First-principles data

[DFT (r2SCAN)] V8WGe [R-3m], nonmagnetic calculation: calculated bandgap = 0.00 eV
[DFT (r2SCAN)] Li2Nb2Fe3CoP4 [P-42m]: calculated bandgap = 0.00 eV
[DFT (r2SCAN)] Hf2Ag3B3 [P-3m1]: ΔHf = -0.57 eV per atom
[r²SCAN, with a core hole] Mn2NbSn [Fm-3m], element: Sn: mean Sn 3d5/2 BE (with core hole) = 485.21 eV, range of Sn 3d5/2 core-level binding energies across sites = 0.00 eV
[DFT (r2SCAN)] Sr4Ca4Ti3Ge5O24 [I41/a], (110) surface: specific surface energy = 1.31 J m-2
[DFT (r2SCAN)] YCoHfN3 [C2/m]: crystal density = 8.58 g/cc, atomization energy per atom = 6.14 eV per atom
[DFT-LDA] CoGa2 [P4/mmm]: crystal density = 8.19 g/cc, decomposition energy (negative if stable) = 48 meV per atom, density of states at the Fermi energy = 0.40 per eV per atom
[DFT (r2SCAN)] W3MnRh4 [Pmm2]: maximum on-site magnetic moment = 3.66 Bohr magnetons, Js = 0.00 T, absolute value of the spin polarization at EF = 0.00 %, energy of the lowest non-ferromagnetic order relative to the ferromagnetic state = -184 meV per magnetic atom
[DFT (r2SCAN)] W3Ge2 [I4/mmm]: net magnetization = 0.00 μB per atom
[DFT (r2SCAN)] Ca2Sc2O5 [P-1]: net magnetization = 0.00 μB per atom
[DFT (r2SCAN)] Be15Si2P10 [Imm2]: ΔHf = -0.26 eV per atom
[DFT (r2SCAN)] NbTl3Sn [R-3m]: bulk modulus = 61 GPa
[DFT (r2SCAN)] AlTi4Mo16Se12S20 [P-43m]: bulk modulus = 86 GPa
[DFT (r2SCAN)] NaMgSb [F-43m]: max. thickness-shear k² = 11.5 %, maximum e31,f = 0.60 C/m2, (e31,f²/ε)_max = 3.2 GPa
[DFT (r2SCAN)] Mn5Hg [C2/m]: G-modulus = 49 GPa, Young modulus = 122 GPa
[DFT (PBEsol)] Ti6Mn9Ga2Si [P6322]: G-modulus = 99 GPa, Young modulus = 256 GPa